With r2SCAN, we obtain for CaNiGe2Si (I4mm) a mean interband ε″ (800–2500 nm) of 33. Calculations on Y₂MgSn₂ intermetallic (Immm) with r2SCAN yield a mean interband ε″ (800–2500 nm) of 16. Calculations on Ti₄Mn₃Cu intermetallic (P4/mmm) with r2SCAN yield a mean interband ε″ (800–2500 nm) of 35. With r2SCAN+rVV10, we obtain for LiSe₃TeTl (Cmcm) a mean interband ε″ (800–2500 nm) of 10. Calculations on Sc₅Ga₅Al₂ intermetallic (C2/m) with r2SCAN yield a mean interband ε″ (800–2500 nm) of 38. Calculations on Sr3P (R-3m) with r2SCAN+rVV10 yield a mean interband ε″ (800–2500 nm) of 11. Calculations on the hafnium tantalum nickel phosphide HfTaNiP (P2₁/m) with r2SCAN yield a mean interband ε″ (800–2500 nm) of 27. Calculations on the yttrium magnesium ruthenium silicide Y₂MgRu₅Si₂ (P4/mbm) with r2SCAN yield a mean interband ε″ (800–2500 nm) of 32. With r2SCAN, we obtain for Hf (P6/mmm) a mean interband ε″ (800–2500 nm) of 38. Calculations on As₂La₄SSi (P2/m) with r2SCAN+rVV10 yield a mean interband ε″ (800–2500 nm) of 14. Calculations on TaCoPd (Cmcm) with r2SCAN yield a mean interband ε″ (800–2500 nm) of 27. Calculations on the scandium platinum aluminum silicide Sc₂Pt₄AlSi (Amm2) with r2SCAN yield a mean interband ε″ (800–2500 nm) of 16. Calculations on ZrCuAl₂ intermetallic (R3̄m) with r2SCAN yield a mean interband ε″ (800–2500 nm) of 34. With r2SCAN, we obtain for the hafnium titanium tantalum nitride HfTi₄Ta₃N₈ (R3̄m) a mean interband ε″ (800–2500 nm) of 15. Calculations on YPt₂Cu₂ intermetallic (I4/mmm) with r2SCAN yield a mean interband ε″ (800–2500 nm) of 30. Calculations on the lanthanum gold aluminum silicide La₂Au₃Al₄Si (P4̄m2) with r2SCAN yield a mean interband ε″ (800–2500 nm) of 32. With r2SCAN, we obtain for CaPt₂Au₃ intermetallic (P6/mmm) a mean interband ε″ (800–2500 nm) of 31. Calculations on the lanthanum molybdenum nitride La₂Mo₂N₅ (P4/mmm) with r2SCAN yield a mean interband ε″ (800–2500 nm) of 14. With r2SCAN, we obtain for ZrBe₅ intermetallic (P6/mmm) a mean interband ε″ (800–2500 nm) of 28. With r2SCAN, we obtain for iron diboride (FeB₂) (Pmmn) a mean interband ε″ (800–2500 nm) of 27. Calculations on the lutetium iridium germanide LuIrGe (Pnma) with r2SCAN yield a mean interband ε″ (800–2500 nm) of 22. Calculations on Ti₂Pt₂Cu intermetallic (P4/mbm) with r2SCAN yield a mean interband ε″ (800–2500 nm) of 36. With r2SCAN, we obtain for the yttrium palladium arsenide YPd₇As₂ (I4/mmm) a mean interband ε″ (800–2500 nm) of 20. Calculations on C₂InSiZr₄ (P6̄m2) with r2SCAN yield a mean interband ε″ (800–2500 nm) of 29. With r2SCAN, we obtain for Ni12Pt2Si7 (P-6) a mean interband ε″ (800–2500 nm) of 25. With r2SCAN, we obtain for Ti₂WAu intermetallic (P4/mmm) a mean interband ε″ (800–2500 nm) of 29. Calculations on Ba5Ga5Sn (P-6m2) with r2SCAN yield a mean interband ε″ (800–2500 nm) of 20. With r2SCAN, we obtain for CNNb₄ (C2/m) a mean interband ε″ (800–2500 nm) of 28. With r2SCAN, we obtain for Pt₉Zn₂Sn intermetallic (P4/mmm) a mean interband ε″ (800–2500 nm) of 32. Calculations on Ag₄Zn₂Sn intermetallic (I4/mmm) with r2SCAN yield a mean interband ε″ (800–2500 nm) of 57. With r2SCAN, we obtain for WPt₅Cu₂ intermetallic (I4/mmm) a mean interband ε″ (800–2500 nm) of 46. Calculations on SrMoMnP2 (I-4m2) with r2SCAN yield a mean interband ε″ (800–2500 nm) of 19.